Calculated properties

We ran OFR2 on W$_2$IrRh$_3$Al$_2$ intermetallic [#38] and found that its density of states within about 0.4 eV of the Fermi level is 0.353 states/eV per atom.